Computed values

HSE06 on r2SCAN geometries predicts that an O atom (of a hydroxyl; neighbours Zn at 2.02 Å (which has 4 O), Zn at 2.08 Å (4 O), Zn at 2.15 Å (4 O); H at 0.973 Å; 0.97 Å from the defect) at interstitial H (charge -1; as a hydroxyl; nearest metals Zn at 2.4 Å, Zn at 2.4 Å, Zn at 2.4 Å, Ga at 2.9 Å and Zn at 2.9 Å) in amorphous Ga-Zn mixed oxide with a molar Ga-to-Zn ratio of 1:5 (remark: such values missed their lab check; a learned potential made the glass; metals trap two of the electrons, and in HSE06 such forms are almost never as stable as charge +1) has an electric quadrupole coupling constant C_Q of the O-17 nucleus of -5.65 MHz and a quadrupolar asymmetry of 0.20. r2SCAN gives Co impurity at the bcc W Σ9 (114)[1-10] symmetric tilt GB (solute concentration per unit boundary area: 1.17 nm⁻²) (remark: this method missed its lab check) a segregation energy at the most favorable segregation site, referenced to the lowest-energy bulk W site (negative means segregation is favorable) of -1.30 eV.